{"compound": "gas-phase reaction In(OH)Cl2 + H2O → In(OH)2Cl + HCl", "method": "PW6B95-D3(BJ)//ωB97X-D3(BJ)", "molar reaction enthalpy ΔrH at T = 298 K [kJ mol⁻¹]": 81.9}
{"compound": "amorphous In-Zn oxide (In:Zn = 1:3)", "system": "O atom (bonded to 1 In and 3 Zn; 3.74 Å from the defect) at an O vacancy (charge +2; the missing O was bonded to 2 In and 1 Zn; nearest metals In at 2.4 Å, In at 2.4 Å, Zn at 2.7 Å, Zn at 3.0 Å and Zn at 3.4 Å)", "method": "LAK on r²SCAN geometries", "remark": "such values missed their lab check; a learned potential made the glass", "¹⁷O NMR quadrupolar coupling parameter C_Q [MHz]": 2.66}
{"compound": "Hf0.5Zr0.5O2 (orthorhombic, (100) orientation) on SiO2 (amorphous)", "system": "O vacancy (charge 0; 4.5 Å into the orthorhombic Hf0.5Zr0.5O2 from the interface; nearest its centre are Hf at 2.1 Å, Zr at 2.1 Å and Hf at 2.3 Å) in a stack", "method": "PBEsol on HSE06 geometries", "remark": "atoms' shifts narrowly missed their lab check; one small model of the interface; the alloy is an ordered stand-in", "initial-state contribution to the defect-induced Hf 4f binding-energy shift of an atom 2.1 Å from the defect's center [eV]": 0.12, "initial-state contribution to the defect-induced Zr 3d binding-energy shift of an atom 2.1 Å from the defect's center [eV]": -0.24, "initial-state contribution to the defect-induced Hf 4f binding-energy shift of an atom 2.3 Å from the defect's center [eV]": -0.13, "initial-state contribution to the defect-induced O 1s binding-energy shift of an atom 2.5 Å from the defect's center [eV]": 0.13, "initial-state contribution to the defect-induced O 1s binding-energy shift of an atom 2.7 Å from the defect's center [eV]": 0.12, "mean defect-induced chemical shift of the oxygen 1s binding energy (initial state, 4 atoms, lower-valued of 2 environments at 2.8 Å from the defect centre) [eV]": 0.06}
{"compound": "dissociation of adsorbed CH3OH into adsorbed CH3O and H on O-precovered Ir(111) (9.7 O atoms per nm²)", "system": "1.03 nm² cell", "method": "harmonic transition-state theory on r²SCAN+rVV10//rev-vdW-DF2", "remark": "the same calculation in rev-vdW-DF2 missed its lab check on clean surfaces' barriers; the barrier may be too high, as the path starts above the reactants' lowest state; the layer rearranges into a higher form than its reference, and a lower one may exist; the search may have missed a lower arrangement of the layer", "log10 of the reactive sticking coefficient at 300 °C, neglecting site blocking by the layer": -8.8}
{"compound": "1T-HfS2", "system": "Gd_{Hf}", "method": "DD-RSH-CAM", "remark": "this method missed its lab check", "most positive thermodynamically stable charge state [e]": 0.00, "lower limit of the stable charge states [e]": -1}
{"compound": "[Ru(C3H4N2)2(OH)(H2O)3]²⁺(aq)", "system": "octahedral, doublet, ligand bound by 2 ring N, protonated at ring N ×2; ligand, in any protonation state: pyrazole", "method": "B3LYP-D4/C-PCM with no outer waters", "internuclear distance between the most positively charged H and the O bonded to it [angstrom]": 0.973, "zero-point energy [kJ mol⁻¹]": 626.7, "Ru coordination number": 6}
{"compound": "a-ZrSiO4", "system": "reaction Zr-O + NH3 → Zr-NH2 + H-O of one molecule with one Zr-O bond, at one 1.99 Å bond picked as typical, with the attacked Zr bonded to 6 O, and the leaving O to 3 Zr at angles of 107° and 119° to the bond, with the molecule beside it, before it reacts", "method": "r²SCAN+rVV10", "remark": "a learned potential made the glass; other bonds change too", "net charge on the attacked Zr by Bader partitioning [e]": 2.66, "net Bader charge on the departing O [e]": -1.31, "QTAIM charge of the molecule's N atom [e]": -1.32, "AIM charge on the hydrogen atom being transferred [e]": 0.44}
{"compound": "interstitial H atom near the interface of HfO2 with GaN(0001)", "system": "1.2 Å into the GaN from interface 1, the Ga face, (0001), of GaN against HfO2, bonded to 1 N at charge +1, bonded to 1 Ga + 1 Hf at charge -1", "method": "HSE06", "remark": "one site in one model; a metastable level; includes a wider rearrangement of the stack; the H stays a proton, with its electrons on the stack's own atoms; its depth differs with its charge; this method missed its lab check", "energy of the 0/-1 transition level relative to the valence-band edge of GaN [eV]": 1.24, "(0/-1) charge transition level below the CBM of GaN [eV]": 1.97, "Fermi level above the amorphous HfO2 VBM at which charge states 0 and -1 have equal formation energy [eV]": 2.30, "(0/-1) charge transition level below the CBM of amorphous HfO2 [eV]": 3.25}
{"compound": "Hf(HCl)(NH)Cl3* → Hf(NH)Cl3* + HCl* on Hf/N-terminated HfN(100)", "method": "harmonic transition-state theory on optB88-vdW//rev-vdW-DF2", "remark": "the same calculation in rev-vdW-DF2 missed its lab check on barriers; freeing the products takes more than this barrier; only an estimate, as no saddle converged; a reactant or product has no intact minimum", "200 °C forward rate constant, log10(k/s⁻¹)": 9.6, "300 °C forward rate constant, log10(k/s⁻¹)": 10.0, "400 °C forward rate constant, log10(k/s⁻¹)": 10.4}
{"compound": "β-SiC", "system": "N_{C}-C_{Si}, 3C polytype, charge 0, C3v symmetry, atom: the defect's C, with 3 C as neighbours", "method": "r²SCAN", "ωE (stiffest axis, all other atoms clamped) [cm^-1]": 784, "Einstein wavenumber along the intermediate principal axis (all other atoms fixed) [cm^-1]": 781, "Einstein wavenumber along the softest principal axis (all other atoms fixed) [cm^-1]": 491}
{"compound": "thermal ALD of Co on Co(0001) from CoCp2, then NH3", "system": "doses: 10 Pa for 2 s then 100 Pa for 10 s, with 5 s purges", "method": "a mean-field microkinetic model on optB88-vdW//rev-vdW-DF2 (worse than guessing on published processes)", "remark": "this model missed its lab check; the model has no sink for the precursor's carbon, so any that stays limits growth; saturation is unsure, as dense layers rebuild the surface; no growth of Co, with solid C favoured; that may be false, as this functional puts deposition too far uphill", "net per-cycle Co growth at 100 °C [atoms/nm²]": 0.00, "net per-cycle Co growth at 200 °C [atoms/nm²]": 0.00, "net per-cycle Co growth at 300 °C [atoms/nm²]": 0.041}
{"compound": "clean monoclinic HfO2(-111) surface", "system": "one impact of a neutral 5 eV Cl atom, incident along the normal, on a line that passes 0.80 Å from O 1.2 Å below the top and 1.59 Å from Hf 1.2 Å below the top, slab at 0 K, at the moment of the greatest force on the projectile", "method": "r²SCAN", "remark": "not checked against measurements; one trajectory, not a mean", "potential energy U, with U = 0 for the slab at rest and the projectile infinitely far away [eV]": 2.97}
{"compound": "free-standing ZrO2 slab (parent phase: tetragonal P42/nmc, orientation: (112), cation layers: 8)", "system": "indexed on a 3.6 × 3.6 × 5.2 Å cell, with 1 × (3 O replaced by 2 N) on each face per 37 Å² cell", "method": "r²SCAN+rVV10", "remark": "not checked against measurements; it may have no barrier to the lower form; only metastable", "energy relative to the most stable structure found for this film [meV per cation]": 22}
{"compound": "clean Al(111)", "system": "F atom (bonded to W, and to Al of the surface; one of 3 alike) of intact adsorbed WF6, coverage 0.91 per nm²", "method": "RPBE ΔSCF on r²SCAN+rVV10 geometries", "remark": "not checked against measurements; partly dissociated, with a bond stretched by over 18%; at best metastable, as a reacted form is lower", "ΔBE(F 1s) vs. F bonded to W in WF6(g) (adsorbate-free surface work function Φ added) [eV]": -4.15}
{"compound": "rutile GeO2, clean (110) surface", "system": "ordered monolayer of the amine C4H11N (R-NH2 → RNH2*, R = butyl), 4.2 molecules per nm², 3 per cell", "method": "optB88-vdW on rev-vdW-DF2 geometries", "remark": "not checked against measurements; sensitive to the slab's thickness; not every molecule is bonded to the surface", "average reaction energy per adsorbate (uncoated surface and gas as reference, negative = favourable) [eV]": -1.86}
{"compound": "amorphous Ga-Zn oxide (Ga:Zn = 1:1)", "system": "Ga atom (neighbours O at 1.81, 1.89 and 1.90 Å; H at 1.62 Å; nearest metal Zn at 3.05 Å; 1.62 Å from the defect) at an O vacancy holding one H (charge +1; as H on metal; the missing O was bonded to 2 Ga and 1 Zn; nearest metals Ga at 1.8 Å, Zn at 2.1 Å, Ga at 2.8 Å, Zn at 2.9 Å and Ga at 3.2 Å)", "method": "r²SCAN", "remark": "such values missed their lab check; a learned potential made the glass", "⁷¹Ga NMR quadrupolar coupling parameter C_Q [MHz]": 14.7, "asymmetry ηQ of the quadrupole coupling tensor": 0.72}
{"compound": "O on N's site with added H near the interface of Al2O3 on GaN(0001)", "system": "4.1 Å into the GaN from interface 1, the Ga face, (0001), of GaN against Al2O3", "method": "HSE06", "remark": "one site in one model; the passivant doesn't stay bonded at the defect; its depth differs with its charge; not checked against measurements", "binding energy with respect to free atomic hydrogen (positive if favorable) for a Fermi level at the GaN valence band edge [eV]": 3.47, "Eb vs. free H atom (EF = Ev + Eg/2 in GaN, > 0 if bound) [eV]": 1.86}
{"compound": "fluorinated α-Al2O3(1-102) with 8.2 terminal F and 8.2 bridging F per nm²", "system": "recoil ejection of AlF from the surface, kick along the outward normal to the group AlF as a whole with ligands that it shared with its neighbours, which has 5 Al-O and 2 F-Al bonds to the surface and whose Al lies 3.19 Å below the highest atom, 1.22 nm² cell at 0 K, one trajectory after a recoil of 21.16 eV, the departing fragment being the kicked atoms with any ligands that hung on them, less any that have broken away", "method": "r²SCAN molecular dynamics", "height of the departing fragment above its starting position at 5.82 fs [angstrom]": 0.53, "height of the departing fragment above its starting position at 12.35 fs [angstrom]": 1.06, "height of the departing fragment above its starting position at 20 fs [angstrom]": 1.57, "height of the departing fragment above its starting position at 28.07 fs [angstrom]": 2.03, "height of the departing fragment above its starting position at 37.5 fs [angstrom]": 2.52, "height of the departing fragment above its starting position at 47.71 fs [angstrom]": 3.02}
{"compound": "amorphous In-Zn oxide (In:Zn = 2:1)", "system": "metal with a share of the trapped electrons at an O vacancy (charge 0)", "method": "r²SCAN ΔSCF", "remark": "not checked against measurements; a learned potential made the glass; some sites may ionize in a larger cell; some sites aren't minima in HSE06; some sites include a lasting rearrangement of the glass", "In 3d XPS binding-energy shift from the element's average in the defect-free film (mean over 34 In-occupied sites) [eV]": -0.30, "In 3d CLS (min. of 34 In sites, site BE minus average In BE in the defect-free film) [eV]": -0.94, "maximum ΔEB(In 3d) over 34 In-occupied sites, referenced to the mean for In in the defect-free film [eV]": 0.23, "1σ of the In 3d CLS (N = 34 sites with In as that atom) [eV]": 0.28, "average In 3d binding energy shift of the 9 In atoms coordinated by 3 O, with respect to the In average in the defect-free film [eV]": -0.21, "average In 3d binding energy shift of the 22 In atoms coordinated by 4 O, with respect to the In average in the defect-free film [eV]": -0.33}
{"compound": "fluorine interstitial close to the amorphous SiO2/amorphous InGaZnO4 interface", "system": "1.7 Å into the amorphous InGaZnO4 from interface 2, bonded to 1 Ga + 1 Zn at charge +1, bonded to 1 In + 1 Zn at charge -1, Fermi level at the VBM of amorphous InGaZnO4, against F2 molecules", "method": "HSE06", "remark": "one site in one model; includes a wider rearrangement of the stack; the defect moves or rebonds away from this site; not checked against measurements", "defect formation energy in charge state +1 [eV]": -2.02}
{"compound": "interstitial oxygen close to the interface of a-Al2O3 on 1L MoS2", "system": "2.1 Å into the amorphous Al2O3 from interface 1, bonded to 1 Al + 1 O at charge +2, bonded to 2 Al + 1 H at charge -2", "method": "TASK", "remark": "one site in one model; a metastable level in HSE06; the glass itself may hold the carrier; the defect moves or rebonds away from this site; the same calculation in HSE06 missed its lab check", "defect level (-1/-2) above the valence band edge of monolayer MoS2 [eV]": 0.37}
{"compound": "amorphous indium gallium oxide with an atomic In:Ga ratio of 2:1", "system": "O atom (bonded to 1 In and 2 Ga at 1.84 to 2.20 Å), defect-free, quenched sample 6", "method": "r²SCAN with semicore states", "remark": "such values missed their lab check; a learned potential made the glass", "¹⁷O NMR quadrupolar coupling parameter C_Q [MHz]": 5.56}
{"compound": "Si0.5Ge0.5(100) terminated by Si(OH)–Ge(H) dimers, on alternate sides of the row", "system": "etch step (*Ge)(*GeH)(*Si)Si(OH) + HF(g) + HF(g) → (*Ge)(*GeH)(*Si)SiF + HF(g) + H2O(g) (HF replacing OH, with a second HF as the proton's relay), at a site where one Si atom starts bonded to O at 1.66, Si at 2.37, Ge at 2.39, Ge at 2.46 Å, 1.22 nm² cell", "method": "transition-state theory on HSE06-D3(BJ)//r²SCAN+rVV10", "remark": "r2SCAN+rVV10 missed its lab check on barriers; one random arrangement of the alloy", "log10 of the surface reaction rate constant in s⁻¹ at 25 °C, from the adsorbed state": -1.5, "log10 of the surface reaction rate constant in s⁻¹ at 250 °C, from the adsorbed state": 4.1, "log10 of the surface reaction rate constant in s⁻¹ at 600 °C, from the adsorbed state": 7.0}
{"compound": "a-TiSi2O6", "system": "one triplet O2 molecule, at one cell's bottleneck, in a ring of 3 Ti, 4 Si and 7 O atoms, centred 1.98 Å from the nearest atom of the undisturbed glass, closest contact O to O 2.39 Å", "method": "r²SCAN+rVV10", "remark": "a learned potential made the glass; the search can miss sites where the gas takes an electron or reacts", "diffusion jump length λ [angstrom]": 5.0, "Δr_max of the glass atoms (initial to final state of the jump) [angstrom]": 0.2, "migration energy Em for that individual jump from its shallower side, computed with coarser settings [eV]": 0.60, "Em of that single hop from its lower-energy site (coarser settings) [eV]": 0.79}
{"compound": "layered hexagonal (held flat) GaN with Zn on 8.33% of the cation sites and Zr on 8.33% of the cation sites", "system": "clamped to the wurtzite phase's (0001) plane at -2% biaxial strain, one quasi-random Ga40Zn4Zr4N48 cell", "method": "r²SCAN", "remark": "not checked against measurements", "unit-cell parameter a [angstrom]": 3.166, "lattice parameter c [angstrom]": 5.339}
{"compound": "anatase TiO2 with 1 La for Ti and 1 Sb for Ti in 16 formula units", "system": "lowest arrangement found, stress-free, space group P1, the ideal anatase cell's axes a ≤ b", "method": "r²SCAN+rVV10", "remark": "this method missed its lab check; functionals give different space groups; the cell is polar, so this may be a frozen ferroelectric's response", "soft-mode frequency (E ∥ a) [cm^-1]": 263, "soft phonon frequency for polarization along b [cm^-1]": 253, "soft TO mode frequency for E ∥ c [cm^-1]": 372, "relative weight of the soft mode in the phonon part of the permittivity (E ∥ a)": 0.14, "soft-mode fraction of the ionic dielectric constant along b": 0.24, "Δε_soft/ε_ion along c": 0.11}
{"compound": "a Si dangling bond (backed by two O and one Si) near the interface of SiO2 on Si(110)", "system": "1.4 Å into the amorphous SiO2 from interface 1, total charge 0, reaction: Si-F + H2O → Si-OH + HF", "method": "RPBE", "remark": "one path at one site in one model; a route with other bond changes is lower; not checked against measurements", "transition-state energy ETS referenced to the isolated neutral passivated dangling bond and H2O(g) [eV]": 1.98}
{"compound": "interstitial H in amorphous In-Sn oxide (In:Sn = 9:1)", "system": "153-atom sample no. 1", "method": "HSE06 + transition-state theory with r²SCAN prefactors", "remark": "a learned potential made the glass; the activation energy is too high, to judge by measurements on In-Ga-Zn oxides", "Ea(D) of the defect (q = +1, 100–400 °C) [eV]": 1.29, "log10 D0 (cm²/s), q = +1, 100–400 °C": -0.9}
{"compound": "lone Al adatom at a square-microfaceted A step on Au(111)", "method": "transition-state theory on r²SCAN+rVV10", "remark": "this method missed its lab check on barriers; the adatom is metastable, as it's lower once it enters or rearranges the surface", "per-path rate constant for interlayer hopping down the step at 25 °C [s⁻¹]": 2e+10, "per-path rate constant for interlayer hopping down the step at 100 °C [s⁻¹]": 5.6e+10}
{"compound": "TaB2", "space_group": "P6/mmm", "system": "Si on Ta's site", "method": "RPBE on r²SCAN geometries", "remark": "not checked against measurements", "defect formation energy of dissolved Si, chemical potentials fixed by bulk Si and bulk Ta [eV]": 4.04}
{"compound": "gaseous Te(OH)", "system": "name: hydroxotellurium", "method": "binary-encounter-Bethe (BEB) theory on G0W0 levels//ωB97X-D3(BJ)", "remark": "not checked against measurements", "total cross section for ionization by electron impact at 10 eV [Å²]": 0.483, "total cross section for ionization by electron impact at 12 eV [Å²]": 1.23, "total cross section for ionization by electron impact at 15 eV [Å²]": 2.36, "total cross section for ionization by electron impact at 20 eV [Å²]": 3.97, "total cross section for ionization by electron impact at 30 eV [Å²]": 5.99, "total cross section for ionization by electron impact at 50 eV [Å²]": 7.29}
{"compound": "(100) surface of TiN, bare before 1.4 N per nm² were replaced by O", "system": "recoil ejection of Ti from the surface, kick along the outward normal to the Ti atom, which has 4 Ti-N and 1 Ti-O bonds to the surface and lies 0.20 Å below the highest atom, 0.71 nm² cell at 0 K", "method": "r²SCAN", "remark": "not checked against measurements; the free atom's calculated spin isn't the real one's", "vertical dissociation energy for removing a neutral titanium atom at fixed geometry [eV]": 8.79}